Simulation summary

formula & symmetry & case & theory & calculated energy gap [eV] & experimental value \\
\hline
zinc-blende ZnSe & F-43m & - & revPBE+D3(BJ) & 1.44 & band gap 2.58 eV (298 K) \\
fluorite-type platinum dialuminide & - & P = 1.5 GPa & DFT (PBEsol) & 0.00 & PtAl2 (Fm-3m) at ambient pressure: band gap 0 eV (a metal, no gap) \\